DFT results

Calculations on In4Al4P6SbAs [Cm] with optPBE-vdW (remark: doubtful: it includes the strain energy of another functional's geometry) yield an E_form of -0.35 eV per atom.
With WC, we obtain for Al_Zn (site 1 of 3) in Mg₂Zn₅O₇ [Imm2, no. 44] (1 in 10) (remark: doubtful: it includes the strain energy of another functional's geometry) a ΔE_sub of -2.57 eV.
Calculations on Bi_Te in Cd₂HgS₂Te [I4̄m2, no. 119] (1 in 5) with HSE06 (remark: doubtful) yield a total spin magnetic moment of the cell of 1 μB.
Calculations on a ZnAlPS(112̄0) slab [R3m, no. 160] (5.7 Å film) with HISS yield a calculated energy gap of 2.23 eV.
With PBEsol, we obtain for the (001) surface of SrAgBi [Pnma] (12.7 Å film) a surface energy of 0.79 J m⁻².
Calculations on CsCaSbBr6 [P312] with HSE06 yield an electron effective mass m* of 1.15 m_e.
With HSE12s, we obtain for Y8CTe4Se3 [R-3m] a mean density of states in a window of roughly ±0.4 eV centred on E_F of 0.312 states/eV per atom.
Calculations on an Y₆AsN₂S₂(110) slab [C2/m, no. 12] (15.9 Å film) with r2SCAN yield a surface energy of 1.10 J m⁻².
With vdW-DF3-opt2, we obtain for a SrNiAgGe(100) slab [P4/nmm, no. 129] (5.9 Å film) a mean density of states in a window of roughly ±0.2 eV centred on E_F of 0.375 states/eV per atom.
Calculations on Co₂NiCu₃ [P3m1, no. 156] with PET-OMat-S (machine-learned potential) yield an E_form of 0.08 eV per atom.
Calculations on a (001) film of Co2Ni (about 10 Å thick ({100} on the underlying cubic axes), with Rh for the outermost Co) with HSE06 (remark: doubtful) yield a mean density of states in a window of roughly ±0.2 eV centred on E_F of 0.275 states/eV per atom and a spin polarisation in the vicinity of the Fermi level of -40.68 %.
Calculations on a neutral Ba vacancy in BaPt2Zn2 [I4/mmm] (25-atom cell) with HSE03 yield a mean density of states in a window of roughly ±0.4 eV centred on E_F of 0.301 states/eV per atom.
With PBEsol, we obtain for Pd₆Au₅Al [Immm, no. 71] a Debye temperature (elastic) of 220.1 K.
With r2SCAN, we obtain for the (11-20) surface of GeSi5C2 [P3m1] (5.0 Å film) a mean density of states in a window of roughly ±0.2 eV centred on E_F of 0.493 states/eV per atom.
Calculations on CdBiS₂Cl [C2/m, no. 12] with r2SCAN yield a hole eff. mass (directional harmonic avg.) of 0.932 m_e.
With r2SCAN+rVV10, we obtain for Pd_Al (6-fold site) in delta-Al₃Ni₂ (1 in 18) a ΔE_sub of 1.76 eV.
Calculations on CoAgAl2 [I-4m2] with PET-OMat-S (machine-learned potential) (remark: doubtful: the cell is unstable against strain in DFT) yield a c11 of 157.4 GPa, a c12 of 180.0 GPa, a c13 of 77.52 GPa, a c33 of 219.6 GPa and a c44 of 50.97 GPa.
Calculations on Al₄N₂AsP [Cc, no. 9] with SevenNet-l3i5 (machine-learned potential) yield a ΔH_mix relative to Al₂NP (Pmn21) and Al₂NAs (Pmn21) of -0.639 meV atom⁻¹.
Calculations on Ta3InB2 [P63/mmc] with AM05 yield a mean density of states in a window of roughly ±0.4 eV centred on E_F of 0.293 states/eV per atom.
With r2SCAN, we obtain for YZnGa₂ [P4/mmm, no. 123] a unit-cell parameter a of 4.242 Å and a c lattice constant of 4.175 Å.
Calculations on the (100) surface of Na3CrO4 [I-42m] (7.5 Å film) with PBEsol yield a vacuum work function of 3.12 eV.
Calculations on Hg_Au (site 2 of 2) in Ba₆IrPtAu₂ [R3, no. 146] (25% Hg) with r2SCAN yield a mean density of states in a window of roughly ±0.4 eV centred on E_F of 0.650 states/eV per atom.
With HSE06, we obtain for an YbPb(101) slab [P4/mmm, no. 123] (13.8 Å film) (remark: doubtful: it includes the strain energy of another functional's geometry) a surface energy of 0.51 J m⁻².
Calculations on an Y₄PtZn₂Al(112̄0) slab [R3̄m, no. 166] (7.5 Å film) with PET-MAD-S 1.6 (machine-learned potential) yield a surface energy of 1.13 J m⁻².